crystal; symmetry; functional; density of states N(E) averaged over approximately EF ± 0.4 eV [states/eV per atom]
HfMoN; P4/nmm; r²SCAN+D3(BJ)-ATM; 0.384